Computed values

Formula; Symmetry; Case; Functional; Remark; Result
tetragonal tantalum monophosphide; I4_1md; (100) face, NbAs-type structure, 16.6 Å slab, relaxed in the 1×1 cell, a cut that shares one atomic plane's atoms between the two sides, with Ta and P outermost on both sides, on one of the slab's two faces, for the P atom 1.30 Å below the outermost atom; DFT-r2SCAN; "r2SCAN probably overstates the clean faces' magnetism; the clean faces are a reconstruction, which may need heat to form"; "outward displacement from the ideal bulk position 0.17 Å; in-plane shift Δr∥ from the bulk lattice site 0.29 Å; net Bader charge -1.37 e; shortest P-Ta interatomic distance 2.592 Å"
hexagonal indium mononitride; P6_3mc; (10-10) face, wurtzite, 18.4 Å thick slab, relaxed (1×1) surface cell, cleaved across the 2.05 Å interlayer spacing, mixed In/N termination on both faces, In atom 0.27 Å below the topmost atom; DFT-r2SCAN; -; "outward displacement from the ideal bulk position -0.27 Å; in-plane shift Δr∥ from the bulk lattice site 0.18 Å; net Bader charge 1.41 e; shortest In-N interatomic distance 2.041 Å"
hexagonal carbon; P6_3/mmc; (11-20) face, graphitic structure, 16.0 Å slab, relaxed in the 1×1 cell, cut between atomic planes 1.23 Å apart, for the outermost C atom; r2SCAN+rVV10; "may depend on the slab's thickness; the clean faces are a reconstruction, which may need heat to form"; "outward displacement from the ideal bulk position -0.36 Å; in-plane shift Δr∥ from the bulk lattice site 1.08 Å; net Bader charge 0.00 e; d_min(C-C) 1.381 Å"
Si2N2O; Cmc21; (010) surface, sinoite structure, axes c < b < a, 16.5 Å slab, relaxed in the 1×1 cell, cut between atomic planes 1.37 Å apart, with N outermost on both sides, for the Si atom 1.20 Å below the outermost atom; DFT-r2SCAN; -; "outward displacement from the ideal bulk position 0.06 Å; in-plane shift Δr∥ from the bulk lattice site 0.04 Å; net Bader charge 3.15 e; shortest Si-O interatomic distance 1.629 Å"
W; Im-3m; step along [01-1] (that of faces tilted towards (111)) on the (211) surface, unreconstructed, one layer high, from the vicinal (855) surface with terraces 11.8 Å wide, mean over the W atoms with 12 neighbours within 3.28 Å; DFT-PBEsol; -; "displacement Δz from the ideal bulk site along the outward normal of the vicinal surface 0.01 Å; mean signed deviation of bond lengths from their bulk values -1.0 %; centre of the occupied d band (εd − EF) -2.73 eV"
cubic cobalt metal; Fm-3m; close-packed A-step edge (square microfacet) on the (111) face, stepped (335) face without reconstruction, monolayer steps, 7.8 Å terrace width, 10-coordinate Co atom counting bonds up to 2.94 Å; DFT-PBEsol; -; "displacement Δz from the ideal bulk site along the outward normal of the vicinal surface 0.05 Å; mean signed deviation of bond lengths from their bulk values 0.0 %; centre of the occupied d band (εd − EF) -2.15 eV; atomic magnetic moment 1.70 μ_B"
orthorhombic nickel monosilicide; Pnma; (100) face, MnP-type, b < a < c convention, 15.3 Å slab, 1×1-relaxed, 0.73 Å spacing between the planes at the cut, Si outermost on both faces, Ni site 0.81 Å below the outermost atom; DFT-r2SCAN; may depend on the slab's thickness; "outward displacement from the ideal bulk position -0.03 Å; in-plane shift Δr∥ from the bulk lattice site 0.07 Å; net Bader charge -0.60 e; shortest Ni-Si interatomic distance 2.215 Å"